First-principles data

r2SCAN run on RhHfSi in Pnma, No. 62, dilute solid solution of germanium finished: solution energy of Ge on the Si site = -0.92 eV, enthalpy of solution of Ge substituting for Si at the solubility limit = -0.01 eV, ΔV per Ge-for-Si substitution = 2.1 Å³